At the r²SCAN level, a substitutional W impurity at the Hf site in Ta₂Hf₂CN₃ (No. 187) (on 1 of 8 sublattice sites) shows a near-Fermi-level density of states (DOS, window half-width ≈ 0.4 eV) of 0.298 states/eV per atom.